Compound	System	Functional	Remark	Result
gallium zinc oxide (amorphous, 1 Ga per 1 Zn)	O atom (bonded to 1 Ga and 2 Zn; 3.10 Å from the defect) at an O vacancy holding one H (charge +1; as H on metal; the missing O was bonded to 2 Ga and 2 Zn; nearest metals Zn at 1.6 Å, Zn at 1.9 Å, Ga at 3.1 Å, Zn at 3.1 Å and Ga at 3.2 Å)	LAK on r²SCAN geometries	such values missed their lab check; a learned potential made the glass; includes a lasting rearrangement of the glass	quadrupole coupling C_Q of ¹⁷O 3.79 MHz
indium zinc oxide (amorphous, 5 In per 1 Zn)	O atom (bonded to 3 In at 2.01 to 2.13 Å), quenched sample no. 1, free of defects	LAK on r²SCAN geometries	such values missed their lab check; a learned potential made the glass	quadrupole coupling C_Q of ¹⁷O 5.32 MHz
amorphous In-Zn oxide (In:Zn = 1:1)	O atom (bonded to 3 In and 1 Zn; 2.66 Å from the defect) at interstitial H (charge -1; as a hydroxyl; nearest metals Zn at 2.2 Å, Zn at 2.4 Å, In at 2.6 Å, In at 2.6 Å and In at 2.7 Å)	HSE06 on r²SCAN geometries	such values missed their lab check; a learned potential made the glass; metals trap two of the electrons, and in HSE06 such forms are almost never as stable as charge +1; includes a lasting rearrangement of the glass	quadrupole coupling C_Q of ¹⁷O -1.64 MHz
amorphous oxide with a metal composition of In:Ga:Zn = 2:1:2	O atom (bonded to 1 In, 1 Ga and 2 Zn; to 1 In and 2 Zn without the defect; 2.63 Å from the defect) at interstitial H (charge -1; as H on metal; nearest metals In at 1.9 Å, In at 2.0 Å, Zn at 3.1 Å, Zn at 3.3 Å and Zn at 3.5 Å)	HSE06 on r²SCAN geometries	such values missed their lab check; a learned potential made the glass; usually not the lowest form at this charge; includes a lasting rearrangement of the glass; the sign means little, as η is near 1	quadrupole coupling C_Q of ¹⁷O 1.29 MHz
InGaZnO4 in the amorphous state	O atom (bonded to 3 In and 1 Zn; 2.61 Å from the defect) at an O vacancy holding one H (charge +1; as H on metal; the missing O was bonded to 2 In, 1 Ga and 1 Zn; nearest metals Ga at 2.0 Å, In at 2.3 Å, Zn at 2.3 Å, In at 2.4 Å and Zn at 3.3 Å)	DFT-r2SCAN	such values missed their lab check; a learned potential made the glass; the sign means little, as η is near 1	quadrupole coupling C_Q of ¹⁷O 1.72 MHz; field-gradient asymmetry η 0.97
amorphous oxide with a metal composition of In:Ga:Zn = 1:1:4	O atom (neighbours Ga at 1.87 Å (which has 3 O), Zn at 1.98 Å (4 O), In at 2.28 Å (5 O), In at 2.57 Å (6 O); 2.77 Å from the defect) at an O vacancy holding two H (charge 0; as two H on metals; the missing O was bonded to 2 Ga and 1 Zn; nearest metals Zn at 1.9 Å, Ga at 1.9 Å, Ga at 2.1 Å, Ga at 3.0 Å and Ga at 3.1 Å)	LAK on r²SCAN geometries	such values missed their lab check; a learned potential made the glass; includes a lasting rearrangement of the glass	quadrupole coupling C_Q of ¹⁷O 1.93 MHz; field-gradient asymmetry η 0.85
amorphous oxide with a metal composition of In:Ga:Zn = 4:2:3	O atom (bonded to 4 In; 3.18 Å from the defect) at an O vacancy (charge 0; the missing O was bonded to 2 In, 1 Ga and 1 Zn; nearest metals In at 1.7 Å, Zn at 1.9 Å, In at 2.5 Å, Ga at 2.6 Å and Zn at 3.5 Å)	HSE06 on r²SCAN geometries	such values missed their lab check; a learned potential made the glass; it may ionize in a larger cell	quadrupole coupling C_Q of ¹⁷O 1.46 MHz
amorphous In-Ga-Zn oxide (In:Ga:Zn = 1:4:1)	O atom (bonded to 1 In and 2 Ga at 1.89 to 2.22 Å), defect-free, quenched sample 2	r²SCAN with semicore states	such values missed their lab check; a learned potential made the glass	quadrupole coupling C_Q of ¹⁷O 4.92 MHz
In2O3 in the amorphous state	O atom (bonded to 4 In at 2.17 to 2.22 Å), quenched sample no. 4, free of defects	LAK on r²SCAN geometries	such values missed their lab check; a learned potential made the glass	quadrupole coupling C_Q of ¹⁷O -1.97 MHz
amorphous oxide with a metal composition of In:Ga:Zn = 1:3:6	O atom (bonded to 1 In, 1 Ga and 2 Zn; 3.05 Å from the defect) at an O vacancy holding one H (charge -1; as H on metal; the missing O was bonded to 1 In and 2 Zn; nearest metals Zn at 1.8 Å, In at 2.1 Å, Zn at 2.8 Å, Zn at 2.8 Å and Zn at 3.0 Å)	DFT-r2SCAN	such values missed their lab check; a learned potential made the glass; it may ionize in a larger cell; metals trap two of the electrons, and in HSE06 such forms are almost never as stable as charge +1	quadrupole coupling C_Q of ¹⁷O -2.28 MHz; field-gradient asymmetry η 0.21
amorphous In-Ga-Zn oxide (In:Ga:Zn = 2:1:1)	O atom (bonded to 3 In and 1 Ga; 3.65 Å from the defect) at interstitial H (charge +1; as a hydroxyl; nearest metals In at 2.7 Å, In at 2.7 Å, In at 2.8 Å, In at 3.2 Å and Ga at 3.4 Å)	DFT-r2SCAN	such values missed their lab check; a learned potential made the glass	quadrupole coupling C_Q of ¹⁷O 1.98 MHz; field-gradient asymmetry η 0.78
amorphous oxide with a metal composition of In:Ga:Zn = 3:2:1	O atom (neighbours Ga at 1.82 Å (which has 4 O), In at 2.04 Å (4 O), In at 2.18 Å (5 O); 2.54 Å from the defect) at an O vacancy holding one H (charge +1; as H on metal; the missing O was bonded to 3 In and 1 Ga; nearest metals In at 1.9 Å, In at 2.2 Å, In at 2.6 Å, Ga at 2.7 Å and In at 3.8 Å)	LAK on r²SCAN geometries	such values missed their lab check; a learned potential made the glass	quadrupole coupling C_Q of ¹⁷O 5.41 MHz; field-gradient asymmetry η 0.43
amorphous oxide with a metal composition of In:Ga:Zn = 1:1:2	O atom (bonded to 1 Ga and 2 Zn; 2.15 Å from the defect) at interstitial H (charge -1; as a hydroxyl; nearest metals Zn at 2.3 Å, Zn at 2.4 Å, In at 2.5 Å, Zn at 2.8 Å and Zn at 3.1 Å)	HSE06 on r²SCAN geometries	such values missed their lab check; a learned potential made the glass; metals trap two of the electrons, and in HSE06 such forms are almost never as stable as charge +1	quadrupole coupling C_Q of ¹⁷O 4.22 MHz
amorphous In-Ga-Zn oxide (In:Ga:Zn = 3:1:1)	O atom (bonded to 4 In; 3.95 Å from the defect) at interstitial H (charge +1; as a hydroxyl; nearest metals Zn at 2.4 Å, In at 2.6 Å, Ga at 2.7 Å, In at 3.1 Å and In at 3.1 Å)	DFT-r2SCAN	such values missed their lab check; a learned potential made the glass	quadrupole coupling C_Q of ¹⁷O -1.82 MHz; field-gradient asymmetry η 0.73
indium gallium oxide (amorphous, 1 In per 2 Ga)	O atom (bonded to 3 In and 1 Ga; 2.83 Å from the defect) at interstitial H (charge +1; as a hydroxyl; nearest metals Ga at 2.4 Å, In at 2.5 Å, Ga at 2.6 Å, In at 2.7 Å and Ga at 2.8 Å)	HSE06 on r²SCAN geometries	such values missed their lab check; a learned potential made the glass	quadrupole coupling C_Q of ¹⁷O 2.97 MHz
amorphous oxide with a metal composition of In:Ga:Zn = 1:2:1	O atom (bonded to 2 Ga and 1 Zn; 3.71 Å from the defect) at interstitial H (charge +1; as a hydroxyl; nearest metals Ga at 2.3 Å, Zn at 2.4 Å, Ga at 2.5 Å, Zn at 2.7 Å and Ga at 2.9 Å)	LAK on r²SCAN geometries	such values missed their lab check; a learned potential made the glass	quadrupole coupling C_Q of ¹⁷O 4.92 MHz
indium gallium oxide (amorphous, 2 In per 1 Ga)	O atom (bonded to 4 In; 3.18 Å from the defect) at an O vacancy holding one H (charge -1; as H on metal; the missing O was bonded to 2 In and 1 Ga; nearest metals In at 1.4 Å, In at 1.9 Å, Ga at 2.2 Å, In at 3.4 Å and In at 3.4 Å)	HSE06 on r²SCAN geometries	such values missed their lab check; a learned potential made the glass; metals trap two of the electrons, and in HSE06 such forms are almost never as stable as charge +1	quadrupole coupling C_Q of ¹⁷O 1.93 MHz
amorphous In-Ga-Zn oxide (In:Ga:Zn = 10:1:1)	O atom (bonded to 2 In and 1 Ga at 1.84 to 2.08 Å), defect-free, quenched sample 4	r²SCAN with semicore states	such values missed their lab check; a learned potential made the glass	quadrupole coupling C_Q of ¹⁷O 5.86 MHz
Ga2O3 in the amorphous state	O atom (bonded to 3 Ga; 2.47 Å from the defect) at an O vacancy holding one H (charge +1; as H on metal; the missing O was bonded to 3 Ga; nearest metals Ga at 1.7 Å, Ga at 1.8 Å, Ga at 2.4 Å, Ga at 3.0 Å and Ga at 3.1 Å)	DFT-r2SCAN	such values missed their lab check; a learned potential made the glass; includes a lasting rearrangement of the glass	quadrupole coupling C_Q of ¹⁷O 5.58 MHz; field-gradient asymmetry η 0.33
amorphous oxide with a metal composition of In:Ga:Zn = 2:3:1	O atom (bonded to 2 In and 1 Zn at 1.86 to 2.14 Å), quenched sample no. 2, free of defects	r²SCAN with semicore states	such values missed their lab check; a learned potential made the glass	quadrupole coupling C_Q of ¹⁷O 3.56 MHz
amorphous oxide with a metal composition of In:Ga:Zn = 5:1:3	O atom (bonded to 1 In and 3 Zn; 3.49 Å from the defect) at an O vacancy holding one H (charge +1; as H on metal; the missing O was bonded to 3 In and 1 Zn; nearest metals In at 2.0 Å, In at 2.4 Å, In at 2.5 Å, Zn at 2.9 Å and In at 3.4 Å)	LAK on r²SCAN geometries	such values missed their lab check; a learned potential made the glass; the structure isn't a minimum in HSE06	quadrupole coupling C_Q of ¹⁷O 2.92 MHz
indium gallium oxide (amorphous, 1 In per 5 Ga)	O atom (bonded to 2 In and 2 Ga; 3.19 Å from the defect) at an O vacancy (charge 0; the missing O was bonded to 3 Ga; nearest metals Ga at 1.4 Å, Ga at 1.5 Å, Ga at 2.3 Å, Ga at 2.7 Å and Ga at 3.4 Å)	LAK on r²SCAN geometries	such values missed their lab check; a learned potential made the glass; includes a lasting rearrangement of the glass	quadrupole coupling C_Q of ¹⁷O -1.72 MHz
indium zinc oxide (amorphous, 2 In per 1 Zn)	O atom (bonded to 3 In and 1 Zn; to 2 In and 2 Zn without the defect; 2.52 Å from the defect) at an O vacancy holding one H (charge -1; as H on metal; the missing O was bonded to 3 In and 1 Zn; nearest metals In at 1.8 Å, In at 2.0 Å, Zn at 2.1 Å, In at 3.2 Å and In at 3.4 Å)	HSE06 on r²SCAN geometries	such values missed their lab check; a learned potential made the glass; it may ionize in a larger cell; metals trap two of the electrons, and in HSE06 such forms are almost never as stable as charge +1; includes a lasting rearrangement of the glass	quadrupole coupling C_Q of ¹⁷O 2.95 MHz
amorphous oxide with a metal composition of In:Ga:Zn = 3:1:2	O atom (bonded to 3 In and 1 Zn; 3.92 Å from the defect) at interstitial H (charge +1; as a hydroxyl; nearest metals Zn at 2.4 Å, In at 2.5 Å, In at 2.7 Å, Ga at 3.0 Å and In at 3.0 Å)	HSE06 on r²SCAN geometries	such values missed their lab check; a learned potential made the glass	quadrupole coupling C_Q of ¹⁷O -2.79 MHz
gallium zinc oxide (amorphous, 5 Ga per 1 Zn)	O atom (bonded to 3 Ga; 2.83 Å from the defect) at an O vacancy holding one H (charge -1; as H on metal; the missing O was bonded to 3 Ga; nearest metals Ga at 1.6 Å, Ga at 1.8 Å, Ga at 2.1 Å, Ga at 3.4 Å and Ga at 3.4 Å)	HSE06 on r²SCAN geometries	such values missed their lab check; a learned potential made the glass; metals trap two of the electrons, and in HSE06 such forms are almost never as stable as charge +1	quadrupole coupling C_Q of ¹⁷O 5.36 MHz
amorphous oxide with a metal composition of In:Ga:Zn = 4:1:1	O atom (neighbours In at 2.11 Å (which has 5 O), In at 2.12 Å (5 O), In at 2.13 Å (6 O), Zn at 2.15 Å (4 O); 2.58 Å from the defect) at an O vacancy holding one H (charge +1; as H on metal; the missing O was bonded to 3 In and 1 Zn; nearest metals Zn at 1.9 Å, In at 2.1 Å, In at 2.2 Å, In at 2.4 Å and In at 3.6 Å)	LAK on r²SCAN geometries	such values missed their lab check; a learned potential made the glass	quadrupole coupling C_Q of ¹⁷O 2.85 MHz; field-gradient asymmetry η 0.59
amorphous In-Ga oxide (In:Ga = 1:1)	O atom (bonded to 1 In and 2 Ga; to 1 In and 3 Ga without the defect; 2.75 Å from the defect) at an O vacancy holding one H (charge -1; as H on metal; the missing O was bonded to 3 In and 1 Ga; nearest metals In at 2.0 Å, Ga at 2.1 Å, In at 2.2 Å, In at 2.4 Å and Ga at 3.2 Å)	DFT-r2SCAN	such values missed their lab check; a learned potential made the glass; it may ionize in a larger cell; metals trap two of the electrons, and in HSE06 such forms are almost never as stable as charge +1	quadrupole coupling C_Q of ¹⁷O 3.29 MHz; field-gradient asymmetry η 0.65
gallium zinc oxide (amorphous, 1 Ga per 5 Zn)	O atom (bonded to 2 Ga and 1 Zn; 2.94 Å from the defect) at an O vacancy holding two H (charge 0; as two H on metals; the missing O was bonded to 2 Ga and 1 Zn; nearest metals Ga at 1.7 Å, Zn at 1.9 Å, Ga at 2.9 Å, Zn at 3.4 Å and Zn at 3.6 Å)	HSE06 on r²SCAN geometries	such values missed their lab check; a learned potential made the glass; includes a lasting rearrangement of the glass	quadrupole coupling C_Q of ¹⁷O 5.16 MHz
amorphous oxide with a metal composition of In:Ga:Zn = 2:1:3	O atom (bonded to 1 In, 1 Ga and 1 Zn; 2.83 Å from the defect) at interstitial H (charge +1; as a hydroxyl; nearest metals Ga at 2.4 Å, In at 2.6 Å, In at 2.7 Å, In at 2.8 Å and In at 3.1 Å)	LAK on r²SCAN geometries	such values missed their lab check; a learned potential made the glass	quadrupole coupling C_Q of ¹⁷O 2.84 MHz
amorphous In-Ga oxide (In:Ga = 3:1)	O atom (bonded to 4 In at 2.07 to 2.33 Å), defect-free, quenched sample 1	DFT-r2SCAN	such values missed their lab check; a learned potential made the glass	quadrupole coupling C_Q of ¹⁷O 2.33 MHz; field-gradient asymmetry η 0.56
amorphous In-Ga-Zn oxide (In:Ga:Zn = 2:2:1)	O atom (bonded to 2 In and 1 Ga; 3.98 Å from the defect) at interstitial H (charge -1; as a hydroxyl; nearest metals Ga at 2.5 Å, In at 2.7 Å, Ga at 3.2 Å, In at 3.2 Å and Ga at 3.5 Å)	DFT-r2SCAN	such values missed their lab check; a learned potential made the glass; it may ionize in a larger cell; metals trap two of the electrons, and in HSE06 such forms are almost never as stable as charge +1; includes a lasting rearrangement of the glass	quadrupole coupling C_Q of ¹⁷O 5.33 MHz; field-gradient asymmetry η 0.34
gallium zinc oxide (amorphous, 1 Ga per 2 Zn)	O atom (bonded to 3 Ga at 1.87 to 1.94 Å), quenched sample no. 1, free of defects	r²SCAN with semicore states	such values missed their lab check; a learned potential made the glass	quadrupole coupling C_Q of ¹⁷O 4.33 MHz